Calculated properties

Sr₃Hf₂O₇ (space group Ccce, no. 68) | DFT-r2SCAN | ρ: 6.96 g/cm^3 | energy above the convex hull of competing phases: 11 meV/atom | E_coh: 6.69 eV atom⁻¹